monoclinic Pb3SiC (Cm) by r2SCAN meta-GGA => average Pb-site bond length (first coordination sphere) 2.814 angstrom
monoclinic Pb7Si2C3 (Cm) by r2SCAN meta-GGA => average Pb-site bond length (first coordination sphere) 2.551 angstrom
monoclinic Pb5Ge6C (Pm) by r2SCAN meta-GGA => average Pb-site bond length (first coordination sphere) 3.080 angstrom
monoclinic Pb2GeO4 (P21/c) by r2SCAN meta-GGA => average Pb-site bond length (first coordination sphere) 2.742 angstrom